Calculated properties

r2SCAN ΔSCF on r2SCAN+rVV10 geometries gives a C atom (in C9H9O3Ru; bonded to 2 H, C and Ru, and to Ru of the surface) of the adsorbed product of the step Ru(dmbd)(CO)3 → C9H9O3Ru* + H* (Ru(dmbd)(CO)3 dissociates at a C-H bond of one of the diene's methyls; dmbd = 2,3-dimethylbutadiene) on adsorbate-free Ru(0001) (at a coverage of 0.99/nm²) (remark: not checked against measurements; the product may have lower forms) a core-level C 1s binding-energy shift (relative to C bonded to 2 H, C and Ru in gaseous Ru(dmbd)(CO)3, after adding the adsorbate-free surface's work function) of -0.69 eV, an initial-state part of the C 1s shift (relative to C bonded to 2 H, C and Ru in gaseous Ru(dmbd)(CO)3, after adding the adsorbate-free surface's work function) of 1.57 eV and a final-state (screening) part of the C 1s shift (relative to C bonded to 2 H, C and Ru in gaseous Ru(dmbd)(CO)3, after adding the adsorbate-free surface's work function) of -2.26 eV. r2SCAN+rVV10 gives a free-standing HfO<sub>2</sub> slab (parent phase: polar orthorhombic Pca21, orientation: (001), cation layers: 6) (polar c axis, 1×2 cell, 2 OH⁻ on the P+ face and 2 H⁺ on the P− face, 2 Dy_Hf + 1 V_O per 52 Å² cell, Dy in the outermost cation layer of the P+ face) (remark: not checked against measurements; includes a lasting rearrangement of the host) a mean effective coordination number of Dy of 5.7, a mean bond length of Dy of 2.284 Å, a mean Bader charge of Dy of 2.13 e, a shortest distance from Dy to Dy of 3.67 Å, a shortest distance from Dy to O vacancy of 2.45 Å and a mean change in the bond vectors far from the dopants of 0.02 Å. r2SCAN ΔSCF gives an O atom (of a hydroxyl; neighbours Ga at 1.87 Å (which has 4 O), Ga at 1.89 Å (4 O); H at 0.975 Å; 0.98 Å from the defect) at an O vacancy holding two H (charge +2; as one H on metal and a hydroxyl; the missing O was bonded to 3 Ga; nearest metals Ga at 1.8 Å, Ga at 1.9 Å, Ga at 2.4 Å, Ga at 3.1 Å and Ga at 3.5 Å) in amorphous-phase Ga<sub>2</sub>O<sub>3</sub> (remark: a learned potential made the glass; without the cell's charged background, about 0.2 eV higher per unit of positive charge) a core-level O 1s binding-energy shift (relative to its element's mean in the defect-free film) of 1.09 eV. r2SCAN+rVV10 gives trisilylamine adsorbed on bare anatase TiO2(101) (coverage 0.86 per nm², reacted: split into Si3NH8 (on O) and H (on O), 1 Si-H bond opened) (remark: not checked against measurements; electrons probably enter the slab's conduction band, so it's sensitive to the cell and method; other products may be lower) a reactive adsorption energy from the gas (negative if exothermic) of -1.42 eV. RPBE on rescaled r2SCAN geometries gives a neutral Al vacancy in Mo3Al (Pm-3n) (removed Al referred to the pure element) (remark: not checked against measurements) a formation energy of 3.5 eV. r²SCAN gives Co on Ga's site in wurtzite GaN (P63mc) (in its lowest form at each charge) (remark: not checked against measurements) a lowest principal value of the elastic dipole (positive if it expands the crystal) (charge -1, Fermi level at the valence band top) of 0.7 eV, a middle principal value of the elastic dipole (positive if it expands the crystal) (charge -1, Fermi level at the valence band top) of 0.7 eV and a highest principal value of the elastic dipole (positive if it expands the crystal) (charge -1, Fermi level at the valence band top) of 3.7 eV. ωB97M(2)//PBE0-D3(BJ) predicts that the gas-phase reaction InH2(NiPr2) → InH + HNiPr2 (remark: not checked against measurements) has an activation enthalpy at 298 K (one step) of 202.5 kJ/mol. RPBE//r2SCAN+rVV10 predicts that the reaction Mo(PhEt)2 → Mo(PhEt)* + PhEt* (Mo(PhEt)2 = bis(ethylbenzene)molybdenum) on clean TiN(100) (A = 1.16 nm² per cell) (remark: r2SCAN+rVV10 missed its lab check on barriers; from a constrained structure, not a true saddle) has an activation barrier (from the adsorbed state) of 1.15 eV. transition-state theory on HSE06-D3(BJ)//r2SCAN+rVV10 gives the reaction [C2H3O2]* + Ru(PhEt)(Et-chd) → [C2H3O2]Ru(PhEt)* + Et-chd (Ru(PhEt)(Et-chd) = (1-ethyl-1,4-cyclohexadiene)(ethylbenzene)ruthenium) at a full inhibitor layer of acetic acid (bound by AcOH + OH* → C2H3O2* + H2O; 0.7 per nm²) on methylated amorphous SiO<sub>2</sub> with 2.8 Si-CH<sub>3</sub>/nm² and 1.4 OH/nm² (model of SiOCH) (1.45 nm² slab cell, gas phase at 10 Pa) (remark: not checked against measurements; crowded by its periodic images; no saddle was found; one patch of a glass that a learned potential made; the products lie above the transition state; the slab may have a lower form; with estimated vibrations) a log10 of the net rate per site in s⁻¹, ignoring competing reactions (150 °C) of -31.0, a log10 of the net rate per site in s⁻¹, ignoring competing reactions (250 °C) of -25.0 and a log10 of the net rate per site in s⁻¹, ignoring competing reactions (350 °C) of -21.0. ωB97M-V//ωB97X-D3(BJ) gives COF<sub>2</sub>⁻(g) → CF<sub>2</sub>⁻(g) + O(g) (remark: not checked against measurements) a dissociation energy at 0 K of 6.59 eV. LAK ΔSCF on r2SCAN geometries predicts that an O atom (neighbours Ga at 1.87 Å (which has 3 O), Ga at 2.00 Å (5 O), Ga at 2.01 Å (5 O), In at 2.42 Å (6 O); 2.38 Å from the defect) at an O vacancy holding one H (charge +1; as H on metal; the missing O was bonded to 3 Ga; nearest metals Ga at 1.7 Å, Ga at 2.0 Å, Ga at 2.2 Å, Ga at 3.5 Å and Ga at 3.5 Å) in amorphous 1:3:2 indium-gallium-zinc oxide (remark: not checked against measurements; a learned potential made the glass; without the cell's charged background, about 0.2 eV higher per unit of positive charge) has a core-level O 1s binding-energy shift (relative to its element's mean in the defect-free film) of 1.15 eV. LAK on r2SCAN geometries gives an O atom (neighbours Ga at 1.86 Å (which has 4 O), Zn at 2.02 Å (4 O), Zn at 2.12 Å (4 O), Ga at 2.17 Å (4 O); 2.31 Å from the defect) at interstitial H (charge -1; as H on metal; nearest metals Ga at 1.6 Å, Zn at 1.8 Å, Zn at 2.8 Å, Ga at 2.9 Å and Ga at 2.9 Å) in amorphous Ga-Zn oxide (Ga:Zn = 1:2) (remark: such values missed their lab check; a learned potential made the glass; usually not the lowest form at this charge) a quadrupole coupling C_Q of ¹⁷O of 1.23 MHz and a field-gradient asymmetry η of 0.12. rev-vdW-DF2 gives adsorption structure of WCl<sub>5</sub> on unterminated cubic TaN(100), distorted (adsorbed without dissociation, 0.65/nm²) (remark: the thin slab distorts; the surface is metastable, as it has a lower form) a shortest bond from adsorbate W to surface Ta of 2.74 Å. r²SCAN predicts that elemental rhodium (Fm-3m, #225) (relaxed [111] tensile loading at a fixed hydrostatic pressure of −2 GPa, stress and strain measured from equilibrium at that pressure) (remark: run without spin, though a magnetic state lies lower at the highest stress; past the first instability in r2SCAN) has a shortest Rh-Rh distance (among the unstrained crystal's neighbours, at the highest stress) of 2.62 Å and a longest Rh-Rh distance (among the unstrained crystal's neighbours, at the highest stress) of 3.04 Å. ωB97X-D3(BJ) predicts that the product complex of the gas-phase reaction Al(CH3CH(CH3)O)(CH3)2 + Si(OH)(NH2)3 → Al(OSi(NH2)3)(CH3)2 + CH3CH(CH3)OH (singlet; second reactant: a molecular model of a silanol on nitride; surface modeled: silicon nitride) has an entropy at 298 K and 1 bar relative to the separated reactants of -216.3 J/(mol K) and a total Hirshfeld charge on the first reactant's atoms of 0.04 e. r2SCAN molecular dynamics gives one impact of a neutral 6.8 eV Xe atom on clean (111) surface of platinum (incident axis tilted 30° from the surface normal, two top-layer Pt atoms 1.24 and 1.32 Å off axis, slab T = 0 K, depth from the top host atom (+ below, − above)) (remark: one trajectory, not a mean) a kinetic energy of the slab (at 122.3 fs) of 2.03 eV, a kinetic energy of the slab (at 152.3 fs) of 1.38 eV, a kinetic energy of the slab (at 210.4 fs) of 1.24 eV, a kinetic energy of the slab (at 239.1 fs) of 1.41 eV, a kinetic energy of the slab (at 267.8 fs) of 1.42 eV and a kinetic energy of the slab (at 325.5 fs) of 1.65 eV. r2SCAN+rVV10 with PBEsol's Born charges and ε∞ gives perovskite-type CaTiO<sub>3</sub> ((001) film at -3% biaxial strain, space group Pm, pseudocubic axes a ≤ b, single domain at 0 K and fixed strain) (remark: this method missed its lab check; the cell is polar, so this may be a frozen ferroelectric's response; r2SCAN+rVV10 overestimates undoped CaTiO3's permittivity) a permittivity between fields of ±1 MV/cm (normal to the film) of 43.6, a polarization induced by 1 MV/cm (normal to the film, in the stiffer sense) of 3.34 μC/cm² and an energy density stored at 1 MV/cm (normal to the film, in the stiffer sense) of 1.61 J/cm³. r2SCAN-D4//ωB97X-D3(BJ) predicts that the gas-phase electron-impact dissociative ionization SiOCl(OH) + e⁻ → O⁺ + SiCl(OH) + 2e⁻ (remark: not checked against measurements) has a thermochemical threshold energy at 0 K of 19.39 eV. HSE06 on r2SCAN geometries gives an O atom (neighbours Ga at 1.80 Å (which has 4 O), Ga at 1.90 Å (5 O), In at 2.04 Å (5 O); 3.96 Å from the defect) at interstitial H (charge -1; as H on metal; nearest metals Ga at 1.7 Å, In at 1.7 Å, Ga at 2.6 Å, In at 2.9 Å and In at 3.4 Å) in amorphous In-Ga oxide (In:Ga = 3:1) (remark: such values missed their lab check; a learned potential made the glass; usually not the lowest form at this charge; includes a lasting rearrangement of the glass) a quadrupole coupling C_Q of ¹⁷O of 5.41 MHz and a field-gradient asymmetry η of 0.52. HSE06 ΔSCF on r2SCAN geometries predicts that an In atom (with a share of the trapped electrons; neighbours O at 2.12, 2.14, 2.30 and 2.37 Å; nearest metal In at 2.87 Å; 1.69 Å from the defect) at an O vacancy holding one H (charge -1; as H on metal; the missing O was bonded to 2 In and 2 Zn; nearest metals In at 1.3 Å, In at 1.7 Å, In at 2.8 Å, Zn at 3.8 Å and Ga at 3.8 Å) in amorphous 3:1:2 indium-gallium-zinc oxide (remark: not checked against measurements; a learned potential made the glass; metals trap two of the electrons, and in HSE06 such forms are almost never as stable as charge +1; without the cell's charged background, about 0.2 eV higher per unit of positive charge) has a core-level In 3d binding-energy shift (relative to its element's mean in the defect-free film) of -0.38 eV. r²SCAN gives interstitial Ru in amorphous AlN (q = +1, mean over supercells) (remark: not checked against measurements; a learned potential made the glass) a barrier to migrate 10 Å from its lowest site of 3.31 eV. r2SCAN-D4/SMD//B3LYP-D4 predicts that the breaking of the Si-O bond in a cluster model of SiO<sub>2</sub>, SiF<sub>3</sub>-OSiH<sub>3</sub>, on reaction with OH⁻ in the aqueous phase (with 3 extra explicit water molecules and 1 M etchant, via an associative route) (remark: this method missed its lab check; no saddle was found, so a constrained structure stands in for it; in ωB97M-V/SMD it lies below a neighboring minimum, so is no barrier from that side) has a Gibbs energy of the first transition state relative to the separated reactants (Si-O forms and H transfer, 25 °C) of 30.0 kJ/mol. CCSD(T)//PBE0-D3(BJ) predicts that the gas-phase reaction AlH2Me → AlH2 + Me (remark: not checked against measurements) has a bond dissociation enthalpy at 298 K of 341.9 kJ/mol. rev-vdW-DF2//r2SCAN+rVV10 predicts that the reaction O-H* + SiMe3(NC4H8) → O-SiMe3* + pyrrolidine (first ligand exchange) on hydroxylated monoclinic HfO2(-111), with 2.3 terminal OH and 2.3 bridging OH per nm² (1.31 nm² cell) (remark: r2SCAN+rVV10 missed its lab check on barriers; a lower path may exist; the barrier may be largely the molecule's release from another site) has an activation barrier (from the adsorbed state) of 0.91 eV, a transition-state energy (relative to the separated reactants) of -0.16 eV, a reverse barrier (from the adsorbed products) of 1.13 eV and an overall barrier (largest rise from any state to a later one, desorption included) of 0.91 eV.